First-principles data

Crystal  Case  Method  Remark  Transition level above valence band of bixbyite In2O3 (+2/0) [eV]
substitutional magnesium on the indium site with additional hydrogen in the vicinity of the amorphous Al₂O₃/bixbyite In₂O₃(001) interface  3.8 Å into the bixbyite In2O3 from interface 1  TASK  one site in one model; one charge is only metastable; the passivant doesn't stay bonded at the defect; the same calculation in HSE06 missed its lab check  -0.27